Q: What does DFT-PBEsol give for orthorhombic Cu$_3$HfZr (Cmcm)?
A: The atomic volume is 15.4 Å³ per atom.

Q: What does SevenNet-0 (machine-learned potential) give for Ta2CoSi2 (C2/m)?
A: The atomic volume is 14.1 Å³ per atom.

Q: What does DFT-HSE06 give for hexagonal KPPb (P6$_3$mc)?
A: The atomic volume is 31.5 Å³ per atom.

Q: What does DFT-PBEsol give for tetragonal Al$_2$Co$_3$Ti (P4/mmm)?
A: The atomic volume is 11.7 Å³ per atom.

Q: What does DFT-PBEsol give for rhombohedral Ag$_2$Pt$_3$ (R$\bar{3}$m)?
A: The atomic volume is 15.5 Å³ per atom.

Task: estimate the DFT-PBEsol result for tetragonal CaY$_2$Zn$_2$ (P4/mbm).
Answer: atomic volume 25.0 Å³ per atom

Task: estimate the r²SCAN+D3(BJ) result for monoclinic ordered W$_{0.5}$Mo$_{0.5}$SSe (C2/m).
Answer: atomic volume 19.4 Å³ per atom

Task: estimate the DFT-HSE06 result for orthorhombic ordered Pb$_4$MgTe$_{0.5}$S$_{2.5}$Se$_2$ (Amm2).
Answer: atomic volume 27.3 Å³ per atom

Task: estimate the PET-MAD-S 1.6+D3(BJ) (machine-learned potential) result for In8As2PSb5 (Cm).
Answer: atomic volume 31.5 Å³ per atom

Q: What does DFT-PBEsol give for tetragonal Hf$_2$Sn (I4/mmm)?
A: The atomic volume is 21.2 Å³ per atom.

Task: estimate the DFT-PBEsol result for hexagonal Bi$_2$GaHf$_3$Zr$_3$ (P$\bar{6}$2m).
Answer: atomic volume 21.8 Å³ per atom

Task: estimate the DFT-PBEsol result for orthorhombic InSnZr (Cmcm).
Answer: atomic volume 22.1 Å³ per atom